Relaxed structures from a DFT study of a free-standing (001) film of 6 cation layers cut from polar orthorhombic (Pca21) ZrO2; polar axis c, 1×2 cell, with 2 × (OH⁻ added on the positive face and H⁺ added on the negative face), doped with 1 Ca for Zr and 1 O vacancy per 53 Å² cell

They can include metastable forms, forms that only their symmetry keeps from distorting, and reference structures, such as a clean host or a free molecule. Many lattices were held, and may come from another functional. Learned potentials proposed many of the starting structures, and made any amorphous part.

A film (1 Ca, 4 H, 49 O and 23 Zr atoms), relaxed in r2SCAN+rVV10:
77
Lattice="5.0622 0 0 0 10.5463 0 0 0 30.6" pbc="T T F"
H 1.532 1.95 7.017
O 2.146 1.307 7.404
H 3.46 4.809 7.431
O 2.702 4.185 7.468
O 4.67 6.028 8.105
O 0.588 8.664 8.19
O 0.272 3.238 8.33
O 4.396 0.6 8.688
Zr 3.542 2.466 8.716
Zr 1.171 4.948 8.77
Zr 1.166 10.5 8.796
Zr 4.064 7.755 8.92
O 2.367 6.544 9.775
O 2.771 9.225 9.79
O 2.181 1.328 10.028
O 2.682 3.88 10.021
O 0.388 4.666 10.716
O 4.72 7.258 10.715
O 4.536 2.102 10.841
O 0.448 9.879 10.761
Zr 3.719 0.242 11.156
Zr 3.632 5.392 11.25
Zr 1.501 8.113 11.187
Zr 1.303 2.801 11.331
O 2.346 6.659 12.436
O 2.817 9.284 12.417
O 2.318 1.358 12.525
O 2.722 4.028 12.541
O 4.659 5.911 13.147
O 4.681 0.639 13.168
O 0.411 3.296 13.231
O 0.479 8.533 13.154
Zr 3.771 7.741 13.746
Zr 1.381 10.355 13.744
Zr 3.715 2.431 13.776
Zr 1.338 5.112 13.808
O 2.347 1.225 15.047
O 2.354 6.52 15.01
O 2.781 9.142 15.01
O 2.758 3.863 15.058
O 4.712 7.226 15.64
O 4.709 1.949 15.662
O 0.408 4.599 15.695
O 0.434 9.861 15.667
Zr 3.765 0.164 16.281
Zr 1.386 2.797 16.313
Zr 3.698 5.426 16.308
Zr 1.38 8.061 16.286
O 2.324 6.669 17.542
O 2.396 1.374 17.567
O 2.724 4.03 17.598
O 2.782 9.297 17.557
O 4.679 5.958 18.148
O 4.745 0.647 18.208
O 0.373 3.281 18.203
O 0.396 8.614 18.265
Zr 1.301 5.07 18.829
Zr 3.704 7.735 18.842
Zr 1.476 10.408 18.769
Zr 3.742 2.413 18.932
O 2.32 6.445 20.009
O 2.22 1.266 20.091
O 2.705 3.872 20.13
O 2.612 9.096 20.15
O 4.679 1.908 20.746
O 4.684 7.167 20.665
O 0.296 4.571 20.83
Zr 1.351 2.737 21.309
Zr 3.52 5.48 21.351
Zr 1.35 7.949 21.382
Ca 3.603 0.141 21.678
O 0.557 9.622 21.998
O 2.542 6.86 22.538
O 2.683 3.991 22.649
H 1.243 0.541 22.673
O 1.777 1.37 22.792
H 2.507 4.127 23.583

A film (1 Ca, 4 H, 49 O and 23 Zr atoms), relaxed in r2SCAN+rVV10:
77
Lattice="5.0622 0 0 0 10.5463 0 0 0 30.6" pbc="T T F"
H 1.52 1.944 6.983
O 2.133 1.301 7.371
O 2.688 4.179 7.43
H 3.446 4.803 7.393
O 4.656 6.024 8.073
O 0.576 8.659 8.156
O 0.259 3.234 8.297
O 4.384 0.595 8.656
Zr 3.529 2.462 8.681
Zr 1.159 4.944 8.735
Zr 1.153 10.494 8.763
Zr 4.052 7.752 8.888
O 2.354 6.54 9.742
O 2.758 9.22 9.758
O 2.169 1.323 9.994
O 2.67 3.877 9.983
O 0.376 4.661 10.681
O 4.708 7.255 10.683
O 0.435 9.873 10.727
O 4.523 2.098 10.81
Zr 3.707 0.237 11.123
Zr 3.62 5.388 11.213
Zr 1.489 8.108 11.156
Zr 1.293 2.797 11.295
O 2.334 6.654 12.404
O 2.806 9.279 12.386
O 2.306 1.352 12.491
O 2.71 4.023 12.499
O 4.671 0.629 13.133
O 4.645 5.908 13.113
O 0.468 8.529 13.122
O 0.402 3.292 13.194
Zr 3.708 2.423 13.738
Zr 3.761 7.737 13.714
Zr 1.371 10.35 13.713
Zr 1.329 5.109 13.768
O 2.337 1.219 15.014
O 2.748 3.86 15.004
O 2.342 6.518 14.98
O 2.771 9.138 14.984
O 4.699 1.938 15.621
O 4.705 7.227 15.604
O 0.428 9.857 15.647
O 0.397 4.597 15.652
Zr 3.753 0.158 16.25
Zr 1.382 2.793 16.267
Zr 3.688 5.422 16.264
Zr 1.37 8.057 16.261
O 2.391 1.374 17.539
O 2.703 4.035 17.522
O 2.303 6.664 17.523
O 2.778 9.286 17.539
O 0.349 3.284 18.136
O 4.656 5.967 18.11
O 4.734 0.634 18.178
O 0.378 8.608 18.256
Zr 1.468 10.412 18.725
Zr 1.292 5.069 18.753
Zr 3.7 7.708 18.841
Zr 3.758 2.4 18.917
O 2.651 3.864 20.002
O 2.285 6.412 20.008
O 2.178 1.253 20.083
O 2.548 9.097 20.153
O 4.654 1.91 20.723
O 4.641 7.204 20.68
O 0.233 4.556 20.758
Zr 1.377 2.833 21.287
Zr 1.354 7.842 21.324
Zr 3.432 5.332 21.414
Ca 3.556 0.169 21.578
O 0.492 9.601 22.105
O 2.542 3.976 22.529
O 2.469 6.849 22.527
H 0.963 10.355 22.525
O 1.852 1.294 22.773
H 2.05 1.714 23.617

A film (1 Ca, 4 H, 49 O and 23 Zr atoms), relaxed in r2SCAN+rVV10:
77
Lattice="5.0622 0 0 0 10.5463 0 0 0 30.7" pbc="T T F"
H 1.399 2.007 7.006
O 2.013 1.363 7.389
O 2.572 4.236 7.447
H 3.33 4.859 7.409
O 4.543 6.08 8.08
O 0.459 8.719 8.179
O 0.143 3.29 8.316
O 4.264 0.654 8.671
Zr 3.412 2.519 8.699
Zr 1.033 0.01 8.782
Zr 1.043 5.002 8.751
Zr 3.932 7.807 8.895
O 2.239 6.595 9.755
O 2.643 9.28 9.77
O 2.055 1.382 10.012
O 2.556 3.933 10.001
O 0.261 4.714 10.695
O 4.593 7.31 10.685
O 4.408 2.147 10.839
O 0.323 9.944 10.753
Zr 3.581 0.29 11.144
Zr 3.507 5.443 11.227
Zr 1.374 8.164 11.165
Zr 1.175 2.852 11.315
O 2.224 6.709 12.422
O 2.69 9.33 12.396
O 2.184 1.41 12.513
O 2.598 4.074 12.518
O 4.541 5.955 13.111
O 0.342 8.583 13.091
O 4.523 0.685 13.197
O 0.286 3.331 13.222
Zr 3.661 7.773 13.722
Zr 1.221 10.389 13.711
Zr 3.583 2.494 13.771
Zr 1.231 5.166 13.796
O 2.189 1.268 15.027
O 2.65 3.912 15.025
O 2.254 6.566 15.024
O 2.621 9.182 14.974
O 0.286 4.62 15.611
O 4.647 7.288 15.571
O 0.274 9.905 15.63
O 4.553 1.968 15.788
Zr 3.545 0.133 16.18
Zr 1.263 2.861 16.296
Zr 3.636 5.524 16.275
Zr 1.293 8.133 16.356
O 2.633 4.13 17.52
O 2.737 9.38 17.54
O 2.351 1.412 17.616
O 2.331 6.756 17.622
O 4.74 6.022 18.026
O 0.314 3.386 18.112
O 0.348 8.757 18.169
Zr 3.635 2.582 18.745
Zr 1.319 5.195 18.857
Zr 3.811 7.71 18.999
Zr 1.481 10.322 19.042
O 4.786 0.918 19.09
O 2.762 3.925 20.005
O 2.973 9.241 20.101
O 2.377 6.434 20.171
O 2.48 1.401 20.334
O 4.803 7 20.632
O 0.296 4.347 20.663
O 0.609 9.759 20.825
Zr 4.074 0.248 21.213
Zr 3.67 5.363 21.337
Zr 1.501 2.912 21.46
Ca 1.698 8.068 21.712
O 5.013 1.787 22.059
O 2.623 3.993 22.595
O 3.072 9.856 22.761
O 3.138 6.619 22.938
H 2.791 6.033 23.62
H 3.21 10.027 23.694

A film (1 Ca, 4 H, 49 O and 23 Zr atoms), relaxed in r2SCAN+rVV10:
77
Lattice="5.0622 0 0 0 10.5463 0 0 0 30.6" pbc="T T F"
H 1.689 2.008 7.021
O 2.296 1.365 7.418
H 3.594 4.876 7.441
O 2.837 4.251 7.485
O 4.809 6.098 8.088
O 0.735 8.732 8.24
O 0.408 3.304 8.324
O 4.535 0.658 8.737
Zr 3.68 2.543 8.741
Zr 1.315 0.032 8.819
Zr 1.298 5.014 8.777
Zr 4.197 7.814 8.918
O 2.498 6.617 9.776
O 2.916 9.293 9.781
O 2.309 1.408 10.041
O 2.802 3.956 10.039
O 0.498 4.741 10.715
O 4.85 7.342 10.722
O 4.669 2.187 10.813
O 0.622 9.96 10.826
Zr 3.885 0.32 11.149
Zr 1.647 8.16 11.162
Zr 1.419 2.891 11.342
Zr 3.744 5.469 11.292
O 2.426 6.739 12.431
O 2.934 9.354 12.391
O 2.483 1.448 12.508
O 2.808 4.109 12.569
O 4.82 0.715 13.148
O 4.755 6 13.138
O 0.479 3.343 13.243
O 0.571 8.658 13.359
Zr 1.568 10.452 13.611
Zr 3.812 2.482 13.848
Zr 1.413 5.171 13.834
Zr 3.836 7.785 13.85
O 2.401 6.51 14.98
O 2.875 9.376 15.03
O 2.268 1.289 15.062
O 2.8 3.89 15.096
O 4.713 1.858 15.662
O 0.439 4.624 15.75
O 4.599 7.299 15.672
Zr 1.398 2.794 16.309
Zr 3.7 5.541 16.317
Zr 3.65 0.162 16.433
Ca 1.403 8.149 16.379
O 0.42 10.239 17.114
O 2.759 4.03 17.624
O 2.587 1.402 17.704
O 2.309 6.592 17.657
O 2.893 9.28 17.896
O 0.316 3.222 18.083
O 4.655 6.109 18.221
Zr 1.259 5.09 18.664
Zr 1.405 10.425 18.976
Zr 3.681 2.711 19.123
Zr 3.525 7.653 19.116
O 0.26 8.69 19.406
O 4.899 1.012 19.857
O 2.197 3.867 20.097
O 2.048 6.401 20.142
O 2.411 1.359 20.267
O 2.538 9.177 20.518
O 4.675 3.894 20.664
O 4.413 6.782 21
Zr 0.935 7.967 21.326
Zr 3.133 5.135 21.449
Zr 3.75 0.261 21.595
Zr 1.16 2.529 21.598
O 0.011 9.423 22.263
O 4.605 1.787 22.449
O 2.128 3.903 22.649
O 2.068 0.782 22.735
O 2.08 6.751 22.684
H 1.345 0.155 22.913
H 1.831 6.505 23.579

A film (1 Ca, 4 H, 49 O and 23 Zr atoms), relaxed in r2SCAN+rVV10:
77
Lattice="5.0622 0 0 0 10.5463 0 0 0 30.6" pbc="T T F"
H 1.567 2.089 7.011
O 2.174 1.449 7.412
O 2.714 4.34 7.498
H 3.472 4.966 7.46
O 4.679 6.179 8.109
O 0.287 3.391 8.34
O 0.602 8.807 8.254
O 4.412 0.743 8.729
Zr 3.556 2.626 8.741
Zr 1.191 0.112 8.817
Zr 1.174 5.101 8.793
Zr 4.065 7.894 8.941
O 2.369 6.694 9.814
O 2.789 9.376 9.797
O 2.193 1.494 10.028
O 2.688 4.04 10.053
O 0.377 4.827 10.73
O 4.718 7.416 10.742
O 4.559 2.258 10.824
O 0.503 10.053 10.816
Zr 3.755 0.401 11.141
Zr 1.502 8.248 11.197
Zr 3.626 5.54 11.311
Zr 1.307 2.974 11.353
O 2.831 9.426 12.41
O 2.369 1.512 12.488
O 2.318 6.82 12.481
O 2.701 4.19 12.588
O 4.692 0.767 13.177
O 0.377 3.451 13.233
O 4.645 6.082 13.192
O 0.415 8.725 13.217
Zr 1.446 10.544 13.617
Zr 3.739 7.884 13.801
Zr 3.718 2.539 13.877
Zr 1.314 5.239 13.867
O 2.172 1.358 14.997
O 2.499 9.215 15.004
O 2.704 3.976 15.116
O 2.377 6.602 15.069
O 4.676 2.05 15.632
O 0.347 4.76 15.746
O 4.672 7.495 15.729
Zr 1.331 2.804 16.307
Ca 3.624 0.159 16.392
Zr 3.626 5.529 16.362
Zr 1.398 8.18 16.421
O 0.573 9.964 17.029
O 2.627 4.131 17.647
O 2.104 6.67 17.641
O 2.355 1.503 17.749
O 2.783 9.139 17.918
O 0.179 3.293 18.07
O 4.514 6.116 18.246
Zr 1.099 5.049 18.773
Zr 1.339 10.415 18.925
Zr 3.554 2.65 19.042
Zr 3.466 7.676 19.169
O 0.21 8.666 19.438
O 4.706 0.919 19.644
O 2.23 3.856 20.127
O 2.011 6.399 20.168
O 2.262 1.36 20.291
O 2.495 9.205 20.536
O 4.758 4.054 20.595
O 4.375 6.841 21.074
Zr 3.163 5.178 21.448
Zr 0.904 8.01 21.367
Zr 3.68 0.291 21.543
Zr 1.184 2.626 21.628
O 5.052 9.513 22.245
O 4.538 1.884 22.273
O 2.152 3.981 22.689
O 2.065 6.806 22.706
O 2.061 0.856 22.78
H 1.325 0.226 22.895
H 1.813 6.523 23.589

A film (1 Ca, 4 H, 49 O and 23 Zr atoms), relaxed in r2SCAN+rVV10:
77
Lattice="5.0622 0 0 0 10.5463 0 0 0 30.7" pbc="T T F"
H 1.599 2.106 7.008
O 2.205 1.465 7.408
O 2.747 4.353 7.49
H 3.504 4.979 7.451
O 4.713 6.193 8.099
O 0.634 8.823 8.249
O 0.32 3.404 8.334
O 4.443 0.756 8.721
Zr 3.588 2.64 8.735
Zr 1.223 0.128 8.812
Zr 1.207 5.113 8.785
Zr 4.096 7.906 8.932
O 2.401 6.708 9.804
O 2.822 9.39 9.791
O 2.225 1.509 10.024
O 2.72 4.053 10.046
O 0.409 4.842 10.723
O 4.749 7.43 10.733
O 4.591 2.272 10.817
O 0.536 10.071 10.81
Zr 3.787 0.415 11.135
Zr 1.532 8.263 11.189
Zr 1.338 2.99 11.348
Zr 3.657 5.555 11.303
O 2.862 9.443 12.405
O 2.401 1.53 12.485
O 2.349 6.836 12.47
O 2.732 4.207 12.581
O 4.723 0.783 13.17
O 0.405 3.469 13.226
O 4.676 6.099 13.186
O 0.448 8.742 13.205
Zr 1.476 0.016 13.609
Zr 3.77 7.901 13.791
Zr 3.75 2.554 13.876
Zr 1.347 5.256 13.86
O 2.205 1.372 14.999
O 2.523 9.239 15.004
O 2.734 3.989 15.108
O 2.411 6.622 15.054
O 4.714 2.063 15.628
O 4.706 7.524 15.708
O 0.388 4.783 15.75
Zr 1.368 2.811 16.318
Zr 3.662 5.553 16.342
Ca 3.648 0.181 16.4
Zr 1.42 8.219 16.416
O 0.585 9.975 17.068
O 2.669 4.156 17.628
O 2.131 6.697 17.619
O 2.384 1.516 17.776
O 2.804 9.157 17.931
O 0.194 3.326 18.064
O 4.538 6.158 18.218
Zr 1.14 5.1 18.701
Zr 1.389 10.417 18.967
Zr 3.585 2.692 19.08
Zr 3.474 7.681 19.195
O 0.172 8.73 19.496
O 4.835 1.023 19.786
O 2.149 3.864 20.082
O 2.002 6.403 20.146
O 2.354 1.336 20.325
O 2.474 9.192 20.544
O 4.642 3.925 20.649
O 4.391 6.761 21.036
Zr 3.103 5.141 21.443
Zr 0.882 8 21.394
Zr 3.755 0.275 21.588
Zr 1.132 2.556 21.574
O 4.908 9.35 22.318
O 4.623 1.791 22.455
O 2.106 0.849 22.749
O 2.112 3.902 22.656
O 2.048 6.745 22.702
H 1.788 6.465 23.584
H 2.187 1.017 23.692

A film (1 Ca, 4 H, 49 O and 23 Zr atoms), relaxed in r2SCAN+rVV10:
77
Lattice="5.0622 0 0 0 10.5463 0 0 0 30.6" pbc="T T F"
H 1.568 2.03 7.009
O 2.172 1.39 7.414
O 2.712 4.278 7.495
H 3.469 4.904 7.455
O 4.679 6.12 8.103
O 0.286 3.33 8.346
O 0.596 8.754 8.256
O 4.409 0.687 8.736
Zr 3.552 2.567 8.743
Zr 1.188 0.058 8.821
Zr 1.173 5.041 8.792
Zr 4.06 7.833 8.935
O 2.366 6.637 9.808
O 2.786 9.32 9.795
O 2.191 1.439 10.03
O 2.687 3.983 10.052
O 0.376 4.769 10.729
O 4.715 7.36 10.735
O 4.556 2.198 10.84
O 0.504 10.006 10.826
Zr 3.749 0.34 11.145
Zr 1.498 8.194 11.198
Zr 3.624 5.487 11.306
Zr 1.304 2.918 11.355
O 2.832 9.368 12.403
O 2.364 1.454 12.486
O 2.316 6.763 12.477
O 2.699 4.133 12.584
O 4.675 0.707 13.225
O 0.377 3.392 13.242
O 4.643 6.025 13.179
O 0.419 8.665 13.207
Zr 1.443 10.49 13.62
Zr 3.743 7.827 13.796
Zr 3.702 2.497 13.88
Zr 1.314 5.191 13.861
O 2.139 1.332 14.988
O 2.509 9.162 14.984
O 2.698 3.944 15.108
O 2.377 6.554 15.068
O 4.63 2.047 15.68
O 0.336 4.714 15.731
O 4.675 7.438 15.725
Ca 3.635 0.104 16.347
Zr 1.302 2.8 16.293
Zr 3.63 5.495 16.378
Zr 1.412 8.124 16.412
O 0.592 9.916 16.953
O 2.613 4.088 17.633
O 2.327 1.454 17.685
O 2.152 6.641 17.65
O 2.805 9.114 17.871
O 0.213 3.276 18.156
O 4.563 6.073 18.261
Zr 3.53 2.547 18.908
Zr 1.148 5.045 18.874
Zr 1.347 10.375 18.867
Zr 3.528 7.682 19.14
O 4.614 0.79 19.443
O 0.305 8.618 19.361
O 2.532 3.873 20.143
O 2.117 6.422 20.186
O 2.185 1.357 20.256
O 2.557 9.244 20.476
O 0.061 4.359 20.725
O 4.428 6.984 21.085
Zr 3.766 0.331 21.414
Zr 1.005 8.07 21.361
Zr 3.356 5.265 21.468
Zr 1.367 2.765 21.613
O 4.664 1.991 21.976
O 0.023 9.577 22.136
O 2.389 4.067 22.741
O 2.144 6.878 22.717
O 2.301 1.084 22.8
H 2.72 1.441 23.591
H 1.863 6.537 23.57

A film (1 Ca, 4 H, 49 O and 23 Zr atoms), relaxed in r2SCAN+rVV10:
77
Lattice="5.0622 0 0 0 10.5463 0 0 0 30.2" pbc="T T F"
H 3.641 5.105 7.028
H 4.112 10.071 7.014
O 2.932 4.437 7.109
O 3.416 1.037 7.24
O 4.658 9.249 7.176
O 0.551 3.222 7.82
O 4.938 6.337 7.802
Ca 1.284 0.214 8.045
Zr 3.716 2.631 8.232
Zr 1.273 5.02 8.334
Zr 4.086 7.998 8.677
O 2.442 6.641 9.376
O 2.605 9.27 9.387
O 2.34 1.416 9.591
O 2.715 3.953 9.631
O 0.104 9.553 9.865
O 4.784 1.836 9.994
O 0.352 4.587 10.222
O 4.756 7.174 10.454
Zr 3.663 0.23 10.676
Zr 1.361 2.789 10.81
Zr 3.665 5.422 10.835
Zr 1.459 8.142 10.796
O 2.318 6.651 12.046
O 2.765 9.317 12.018
O 2.361 1.384 12.092
O 2.745 4.015 12.126
O 4.757 0.689 12.554
O 0.39 3.299 12.723
O 0.434 8.608 12.692
O 4.657 5.893 12.78
Zr 3.727 2.448 13.344
Zr 3.769 7.724 13.311
Zr 1.369 10.396 13.334
Zr 1.355 5.089 13.367
O 2.378 1.214 14.628
O 2.754 3.853 14.646
O 2.367 6.495 14.605
O 2.802 9.131 14.628
O 4.74 1.914 15.172
O 4.745 7.197 15.164
O 0.42 9.868 15.185
O 0.408 4.584 15.297
Zr 1.385 8.05 15.845
Zr 3.752 0.139 15.874
Zr 1.381 2.784 15.883
Zr 3.718 5.456 15.886
O 2.387 1.402 17.149
O 2.761 4.035 17.168
O 2.363 6.694 17.167
O 2.779 9.322 17.29
O 0.349 8.551 17.569
O 4.778 0.749 17.659
O 0.382 3.318 17.785
O 4.681 6.012 17.813
Zr 3.731 2.432 18.397
Zr 1.34 5.134 18.376
Zr 1.335 10.339 18.393
Zr 3.767 7.795 18.56
O 2.675 3.828 19.639
O 2.338 1.218 19.682
O 2.275 6.419 19.694
O 4.968 9.535 19.714
O 2.456 9.152 20.043
O 4.767 1.724 20.421
O 0.197 4.406 20.428
O 4.619 7.059 20.427
Zr 1.473 2.789 20.936
Zr 3.777 0.064 20.983
Zr 3.454 5.299 20.953
Zr 0.942 8.243 21.142
O 2.286 1.118 22.227
O 2.512 4.019 22.17
O 2.255 6.945 22.257
O 4.905 9.473 22.251
H 2.353 1.249 23.177
H 2.161 6.717 23.186

A film (1 Ca, 4 H, 49 O and 23 Zr atoms), relaxed in r2SCAN+rVV10:
77
Lattice="5.0622 0 0 0 10.5463 0 0 0 31.2" pbc="T T F"
H 2.97 1.417 6.993
O 3.003 1.215 7.934
H 3.914 10.119 7.987
O 2.836 4.371 8.179
O 4.536 9.421 8.259
O 0.435 3.255 8.797
O 0.125 6.592 8.808
Zr 3.617 2.842 9.176
Ca 1.142 0.252 9.257
Zr 1.317 5.048 9.28
Zr 4.089 7.985 9.713
O 2.509 6.649 10.425
O 2.585 9.316 10.445
O 2.464 1.475 10.522
O 2.706 3.986 10.666
O 4.898 1.716 10.923
O 0.09 9.506 10.918
O 0.326 4.554 11.198
O 4.769 7.161 11.51
Zr 3.669 0.233 11.698
Zr 1.35 2.787 11.792
Zr 1.478 8.125 11.823
Zr 3.691 5.423 11.884
O 2.352 1.367 13.067
O 2.747 3.994 13.148
O 2.318 6.634 13.086
O 2.777 9.299 13.056
O 4.753 0.682 13.574
O 0.381 3.289 13.702
O 0.445 8.595 13.731
O 4.663 5.877 13.824
Zr 3.775 7.717 14.339
Zr 3.725 2.438 14.352
Zr 1.367 5.07 14.392
Zr 1.372 10.381 14.351
O 2.384 1.203 15.633
O 2.372 6.481 15.634
O 2.756 3.837 15.666
O 2.809 9.121 15.657
O 4.746 1.907 16.182
O 4.748 7.189 16.198
O 0.429 9.86 16.209
O 0.412 4.567 16.314
Zr 3.76 0.131 16.892
Zr 1.385 2.768 16.906
Zr 3.726 5.445 16.909
Zr 1.393 8.038 16.868
O 2.399 1.39 18.166
O 2.769 4.023 18.188
O 2.372 6.683 18.192
O 2.792 9.312 18.314
O 0.363 8.538 18.597
O 4.791 0.741 18.677
O 0.391 3.307 18.806
O 4.69 6 18.836
Zr 3.742 2.42 19.419
Zr 1.351 5.124 19.398
Zr 1.345 10.326 19.416
Zr 3.777 7.783 19.583
O 2.349 1.207 20.703
O 2.687 3.818 20.659
O 2.287 6.409 20.716
O 4.979 9.527 20.738
O 2.467 9.143 21.068
O 4.777 1.714 21.443
O 0.21 4.396 21.446
O 4.631 7.049 21.449
Zr 3.788 0.054 22.009
Zr 1.484 2.779 21.955
Zr 3.466 5.289 21.971
Zr 0.953 8.234 22.165
O 2.524 4.009 23.19
O 2.297 1.109 23.25
O 2.266 6.935 23.278
O 4.915 9.463 23.275
H 2.362 1.243 24.2
H 2.174 6.706 24.207

A film (1 Ca, 4 H, 49 O and 23 Zr atoms), relaxed in r2SCAN+rVV10:
77
Lattice="5.0622 0 0 0 10.5463 0 0 0 31.1" pbc="T T F"
H 3.322 1.063 7.015
H 0.02 8.651 7.322
O 3.048 1.19 7.927
O 4.809 9.224 8.045
O 2.793 4.397 8.067
O 0.406 3.247 8.683
O 0.013 6.531 8.664
Ca 1.107 0.296 9.082
Zr 3.584 2.859 9.064
Zr 1.271 5.051 9.163
Zr 4.072 7.989 9.611
O 2.455 6.668 10.308
O 2.568 9.329 10.29
O 2.385 1.493 10.423
O 2.656 4 10.557
O 4.824 1.765 10.824
O 0.048 9.542 10.751
O 0.273 4.571 11.084
O 4.747 7.174 11.368
Zr 3.618 0.265 11.564
Zr 1.298 2.807 11.683
Zr 1.448 8.16 11.688
Zr 3.64 5.44 11.761
O 2.732 9.332 12.92
O 2.309 1.395 12.956
O 2.699 4.028 13.035
O 2.28 6.674 12.961
O 4.709 0.715 13.45
O 0.337 3.32 13.599
O 0.394 8.631 13.583
O 4.62 5.913 13.695
Zr 3.677 2.467 14.234
Zr 3.732 7.749 14.216
Zr 1.324 10.412 14.224
Zr 1.319 5.104 14.272
O 2.333 1.234 15.515
O 2.711 3.869 15.549
O 2.326 6.513 15.511
O 2.76 9.153 15.527
O 4.697 1.939 16.065
O 4.703 7.222 16.069
O 0.378 9.889 16.077
O 0.366 4.603 16.196
Zr 1.347 8.072 16.744
Zr 3.712 0.163 16.767
Zr 1.336 2.803 16.784
Zr 3.678 5.478 16.787
O 2.351 1.427 18.043
O 2.721 4.059 18.069
O 2.325 6.719 18.07
O 2.741 9.349 18.187
O 0.311 8.576 18.467
O 4.742 0.777 18.552
O 0.344 3.344 18.686
O 4.643 6.036 18.712
Zr 3.693 2.459 19.295
Zr 1.303 5.162 19.276
Zr 1.299 10.368 19.29
Zr 3.73 7.822 19.457
O 2.638 3.854 20.539
O 2.304 1.242 20.578
O 2.234 6.447 20.597
O 4.935 9.559 20.61
O 2.424 9.176 20.938
O 4.733 1.745 21.319
O 0.16 4.429 21.331
O 4.581 7.083 21.321
Zr 1.438 2.812 21.835
Zr 3.745 0.084 21.882
Zr 3.417 5.324 21.853
Zr 0.912 8.26 22.033
O 2.255 1.141 23.124
O 2.476 4.043 23.07
O 4.873 9.489 23.144
O 2.223 6.969 23.157
H 2.317 1.268 24.074
H 2.124 6.741 24.085

A film (1 Ca, 4 H, 49 O and 23 Zr atoms), relaxed in r2SCAN+rVV10:
77
Lattice="5.0622 0 0 0 10.5463 0 0 0 30.2" pbc="T T F"
H 3.826 0.145 6.995
H 3.598 5.061 7.048
O 2.889 4.391 7.137
O 3.36 1.014 7.157
O 4.702 9.267 7.303
O 0.48 3.223 7.849
O 4.875 6.278 7.819
Ca 1.216 0.12 8.136
Zr 3.693 2.658 8.282
Zr 1.238 5.05 8.378
Zr 4.099 8.053 8.635
O 2.382 6.607 9.41
O 2.596 9.257 9.436
O 2.354 1.412 9.577
O 2.72 3.931 9.648
O 4.78 1.811 9.977
O 0.105 9.567 9.965
O 0.341 4.56 10.25
O 4.744 7.163 10.458
Zr 3.644 0.205 10.719
Zr 1.351 2.77 10.825
Zr 3.654 5.438 10.847
Zr 1.442 8.111 10.822
O 2.341 1.37 12.101
O 2.732 4.002 12.137
O 2.307 6.633 12.076
O 2.749 9.3 12.056
O 4.738 0.679 12.576
O 0.377 3.278 12.733
O 0.422 8.582 12.738
O 4.646 5.88 12.794
Zr 3.753 7.708 13.341
Zr 3.709 2.439 13.362
Zr 1.341 5.07 13.383
Zr 1.35 10.375 13.357
O 2.36 1.199 14.643
O 2.348 6.475 14.629
O 2.735 3.836 14.664
O 2.785 9.116 14.657
O 4.721 1.901 15.19
O 4.724 7.179 15.193
O 0.404 9.855 15.211
O 0.387 4.566 15.31
Zr 3.733 0.125 15.894
Zr 1.36 2.767 15.903
Zr 3.7 5.438 15.909
Zr 1.368 8.033 15.866
O 2.369 1.386 17.168
O 2.74 4.019 17.188
O 2.344 6.678 17.189
O 2.762 9.306 17.312
O 0.333 8.533 17.592
O 4.76 0.735 17.679
O 0.361 3.304 17.803
O 4.662 5.995 17.834
Zr 3.713 2.415 18.419
Zr 1.322 5.119 18.397
Zr 1.317 10.322 18.412
Zr 3.748 7.778 18.579
O 2.318 1.203 19.702
O 2.656 3.813 19.66
O 2.257 6.405 19.714
O 4.949 9.522 19.733
O 2.437 9.139 20.062
O 4.747 1.711 20.439
O 0.179 4.392 20.448
O 4.6 7.045 20.446
Zr 3.757 0.051 21.002
Zr 1.455 2.776 20.957
Zr 3.435 5.286 20.972
Zr 0.923 8.23 21.16
O 2.271 1.108 22.248
O 2.493 4.007 22.191
O 2.238 6.935 22.275
O 4.886 9.461 22.269
H 2.343 1.244 23.197
H 2.145 6.71 23.205

A film (1 Ca, 4 H, 49 O and 23 Zr atoms), relaxed in r2SCAN+rVV10:
77
Lattice="5.0622 0 0 0 10.5463 0 0 0 31.5" pbc="T T F"
H 3.616 2.928 6.982
O 3.611 3.312 7.861
H 4.234 10.129 8.049
O 3.528 9.481 8.267
O 0.477 0.82 8.453
O 1.031 8.346 8.535
Ca 2.291 4.879 8.881
Zr 1.777 10.1 9.296
Zr 4.545 2.25 9.484
Zr 4.467 8.05 9.63
O 0.977 3.485 9.812
O 3.477 6.331 9.903
O 2.95 1.089 10.311
O 3.443 3.805 10.651
O 0.432 9.508 10.748
O 2.989 9.009 10.936
O 0.577 6.794 10.961
O 0.253 1.546 11.322
Zr 1.901 2.808 11.646
Zr 4.247 5.419 11.735
Zr 4.098 0.083 12.103
Zr 1.57 8.063 12.157
O 0.8 4.348 12.408
O 2.924 6.606 12.838
O 2.611 1.344 13.006
O 0.212 9.192 13.155
O 3.176 3.975 13.256
O 2.782 9.258 13.572
O 0.346 6.65 13.664
O 5 1.076 13.84
Zr 1.743 5.188 14.235
Zr 3.899 2.554 14.64
Zr 4.09 7.906 14.647
Zr 1.497 10.507 14.566
O 0.48 3.773 15.041
O 2.53 6.715 15.534
O 0.147 9.377 15.613
O 2.399 1.485 15.672
O 2.841 4.149 15.919
O 2.623 9.454 16.197
O 4.879 6.993 16.413
O 4.795 1.74 16.499
Zr 1.325 3.022 16.932
Zr 1.203 8.341 17.17
Zr 3.547 5.684 17.25
Zr 3.592 0.353 17.388
O 0.107 4.475 17.694
O 4.949 9.496 18.166
O 2.072 1.501 18.282
O 2.055 6.773 18.295
O 2.486 4.091 18.536
O 2.321 9.366 18.857
O 4.467 1.227 19.138
O 4.403 6.52 19.166
Zr 0.943 5.227 19.556
Zr 0.867 10.523 19.81
Zr 3.229 2.627 19.907
Zr 3.133 7.832 20.082
O 4.893 3.744 20.335
O 4.466 9.403 20.823
O 1.87 1.43 20.925
O 1.604 6.722 20.947
O 2.172 4.152 21.114
O 1.901 9.367 21.513
O 4.301 1.676 21.853
O 3.969 7.083 21.903
Zr 0.739 3.077 22.309
Zr 3.191 0.185 22.426
Zr 0.393 8.254 22.43
Zr 2.8 5.396 22.629
O 4.479 4.465 22.875
O 1.814 1.325 23.542
O 4.4 9.557 23.492
O 1.836 4.063 23.693
O 1.585 7.014 23.706
H 2.081 1.81 24.333
H 1.228 6.638 24.518
